formula; functional; minimum adsorbate–surface C–Rh distance [Å]; minimum adsorbate–surface H–Rh distance [Å]; length of the longest C-C bond within the adsorbed species [Å]; C–H bond distance in the adsorbate [Å]
cyclo[CCH2CH2CHCHCH2CHCH]* on Rh(100); rev-vdW-DF2; 2.01; 1.98; 1.53; 1.14